Crystal & System & Functional & Sn-O Wiberg bond order (bond to the leaving group) & Intrinsic atomic orbital charge on the central Sn [e] & Intrinsic atomic orbital charge on the leaving O [e] & Sn-F Wiberg bond order (new bond) \\
\hline
1st intermediate of aq. Sn-O cleavage by HF (Sn(OH)$_3$-OSn(OH)$_3$, cluster model for SnO$_2$) & 6 further explicit waters, etchant at 1 mol/L, a path on which the metal first binds the new group; at this point: with the bond whole and a new group other than water on the metal & ωB97M-V/SMD//B3LYP-D4 & 0.40 & 1.99 & -0.87 & 0.46 \\